Simulation summary

Crystal, Symmetry, Method, Result
TlCrP2O7, P21/c, r2SCAN+U, average on-site IFC (Tl) 35 N/m; average on-site IFC (Cr) 364 N/m; average on-site IFC (P) 1003 N/m; average on-site IFC (O) 369 N/m
Sc4As3Te, Cmmm, DFT (r2SCAN), average on-site IFC (Sc) 105 N/m; average on-site IFC (As) 131 N/m; average on-site IFC (Te) 134 N/m
CuMnHfS4, Imma, DFT (r2SCAN), average on-site IFC (Cu) 71 N/m; average on-site IFC (Mn) 113 N/m; average on-site IFC (Hf) 158 N/m; average on-site IFC (S) 131 N/m
magnesium wolframate (MgWO4), C2/c, r2SCAN+rVV10, average on-site IFC (Mg) 153 N/m; average on-site IFC (W) 891 N/m; average on-site IFC (O) 284 N/m
Tl2Nb6VCl18, R-3, r2SCAN+U, average on-site IFC (Tl) 13 N/m; average on-site IFC (Nb) 294 N/m; average on-site IFC (V) 97 N/m; average on-site IFC (Cl) 97 N/m
Ba2GdCl7, P21/c, r2SCAN+rVV10, average on-site IFC (Ba) 66 N/m; average on-site IFC (Gd) 150 N/m; average on-site IFC (Cl) 60 N/m
Ba2CaC6O6N6, R-3, DFT (r2SCAN), average on-site IFC (Ba) 86 N/m; average on-site IFC (Ca) 133 N/m; average on-site IFC (C) 842 N/m; average on-site IFC (O) 380 N/m; average on-site IFC (N) 589 N/m
Zr6Pt7Al16, Fm-3m, DFT (r2SCAN), average on-site IFC (Zr) 154 N/m; average on-site IFC (Pt) 167 N/m; average on-site IFC (Al) 146 N/m
LiCaN, Pnma, DFT (r2SCAN), average on-site IFC (Li) 85 N/m; average on-site IFC (Ca) 129 N/m; average on-site IFC (N) 121 N/m
TiWO4, P2/m, r2SCAN+U, average on-site IFC (Ti) 275 N/m; average on-site IFC (W) 425 N/m; average on-site IFC (O) 211 N/m
SrIrO4, Pbcm, DFT (r2SCAN), average on-site IFC (Sr) 103 N/m; average on-site IFC (Ir) 661 N/m; average on-site IFC (O) 205 N/m
AgAl5S8, F-43m, DFT (r2SCAN), average on-site IFC (Ag) 99 N/m; average on-site IFC (Al) 145 N/m; average on-site IFC (S) 159 N/m
vanadium(IV) oxide (VO2), Pbca, r2SCAN+U, average on-site IFC (V) 368 N/m; average on-site IFC (O) 220 N/m
wurtzite indium monophosphide, -, r2SCAN+rVV10, average on-site IFC (In) 144 N/m; average on-site IFC (P) 167 N/m
SrCr2P2, I4/mmm, DFT (r2SCAN), average on-site IFC (Sr) 59 N/m; average on-site IFC (Cr) 160 N/m; average on-site IFC (P) 143 N/m
BaBiO2Cl, Cmcm, DFT (r2SCAN), average on-site IFC (Ba) 96 N/m; average on-site IFC (Bi) 263 N/m; average on-site IFC (O) 149 N/m; average on-site IFC (Cl) 27 N/m
Y2PtSi3, P6/mmm, DFT (r2SCAN), average on-site IFC (Y) 103 N/m; average on-site IFC (Pt) 184 N/m; average on-site IFC (Si) 182 N/m
BaSrVS4, P21/m, r2SCAN+rVV10, average on-site IFC (Ba) 58 N/m; average on-site IFC (Sr) 66 N/m; average on-site IFC (V) 314 N/m; average on-site IFC (S) 107 N/m
CaRu2O6, P-31m, DFT (r2SCAN), average on-site IFC (Ca) 94 N/m; average on-site IFC (Ru) 527 N/m; average on-site IFC (O) 206 N/m
PdSiS3, C2/m, r2SCAN+rVV10, average on-site IFC (Pd) 203 N/m; average on-site IFC (Si) 290 N/m; average on-site IFC (S) 182 N/m
NiCo4S8, F-43m, DFT (r2SCAN), average on-site IFC (Ni) 175 N/m; average on-site IFC (Co) 175 N/m; average on-site IFC (S) 156 N/m
CsCa(CO3)F, P-62m, DFT (r2SCAN), average on-site IFC (Cs) 51 N/m; average on-site IFC (Ca) 130 N/m; average on-site IFC (C) 893 N/m; average on-site IFC (O) 378 N/m; average on-site IFC (F) 58 N/m
SrRuO3, C2/m, DFT (r2SCAN), average on-site IFC (Sr) 123 N/m; average on-site IFC (Ru) 566 N/m; average on-site IFC (O) 208 N/m
Ba2(O2)F2, C2/m, DFT (r2SCAN), average on-site IFC (Ba) 115 N/m; average on-site IFC (O) 163 N/m; average on-site IFC (F) 52 N/m